According to r2SCAN meta-GGA, K2MgZn2Se4 [C2/m, No. 12] has a calculated band gap of 2.51 eV. At the DFT (PBEsol) level, VAu3 [Pm-3m, No. 221] shows an elastic Debye temperature of 161.5 K. At the PET-OMAD-S (machine-learned potential) level, Sc3Ir2Cu [P4/mmm, No. 123] shows a formation energy of -0.78 eV per atom. At the DFT (PBEsol) level, SrPtGa [P63/mmc, No. 194] shows a lowest optical phonon at the zone centre (negative if imaginary) of 52.93 cm⁻¹, a resistivity from phonons at 300 K (in the basal plane) of 15.25 μΩ cm, a resistivity from phonons at 300 K (along c) of 32.80 μΩ cm, an electron-phonon coupling constant λ of 0.461 and an electrons' mean free path at 300 K of 7.093 nm. According to HSE06 hybrid DFT, HfVB2 [Amm2, No. 38] has a calculated band gap of 0.00 eV. According to r²SCAN+D3(BJ), Ag5H4F [R-3m] has a volume of 10.9 Å³ per atom. At the HSE06 hybrid DFT level, Ti3N4 (titanium(IV) nitride) [I-43d, No. 220] (constrained to the Zr3N4 lattice) shows a calculated band gap of 1.18 eV. In the lab, unstrained Ti3N4 (phase not stated) shows an optical gap of 0.93 eV. According to rVV10, ordered BeTe0.25S0.75 [Pm, No. 6] has a mean electron effective mass of 0.49 electron masses. At the HSE06 hybrid DFT level, Mg2SiS4 [I-42m] shows a formation energy of -1.23 eV per atom. According to r²SCAN+D3(BJ), BaPtIn3 [I4mm, No. 107] has a density of states within about 0.2 eV of the Fermi level of 0.461 states/eV per atom. According to r2SCAN meta-GGA, ordered K0.5Na0.5Mg0.75Zn0.25P [Fmm2, No. 42] has a mean distance from Zn to its 4 nearest neighbours of 2.548 Å. At the r2SCAN meta-GGA level, Si2SO3 [C2, No. 5] shows a highest zone-centre vibration of the computed cell of 1074 cm⁻¹ and an energy of mixing from SiS2 and SiO2 in the I-42d structure of 59.50 meV/atom. At the HSE03 level, ordered Si0.5Sn0.5 [I212121, No. 24] shows a calculated smallest direct gap of 0.635 eV. According to HSE06 hybrid DFT, La2RuSe [P4/mmm, No. 123] has a lowest optical phonon at the zone centre (negative if imaginary) of -136.3 cm⁻¹. At the r2SCAN meta-GGA level, In2Ga2N3Sb [R3m, No. 160] (external pressure of 16 GPa) (remark: without LO-TO splitting) shows a highest zone-center phonon frequency of 713 cm⁻¹. At the DFT-LDA level, LaZn2Ge2 [P-3m1, No. 164] shows a volume of 20.8 Å³ per atom. At the DFT (PBEsol) level, Mg3Sn2Se5 [R-3m, No. 166] shows a formation energy of -0.89 eV per atom. At the PET-OMat-S (machine-learned potential) level, ordered Al1.5Ga0.5O3 [Pc, No. 7] (uniaxially strained by +1% along [010]) shows a volume of 8.9 Å³ per atom. According to r²SCAN+rVV10, CrNi2 [Cmcm, No. 63] has a volume of 10.5 Å³ per atom. At the TM level, MgYAuGa [F-43m, No. 216] shows a volume of 19.9 Å³ per atom. At the DFT (PBEsol) level, In4AlPAs4 [I-4m2] shows a volume of 26.5 Å³ per atom. According to PET-OMat-S (machine-learned potential), CuHg2GaTeS3 [Cm, No. 8] has a transverse speed of sound in a polycrystal of 1.833 km/s and an elastic Debye temperature of 209.1 K. According to PBE0, ordered Ga0.2In0.8As0.6P0.4 [R3m, No. 160] (external pressure of 2 GPa) has a calculated band gap of 1.27 eV. According to rev-vdW-DF2, MgGeN2 (magnesium germanium nitride) [R3m, No. 160] has a lowest optical phonon at the zone centre (negative if imaginary) of 154.5 cm⁻¹.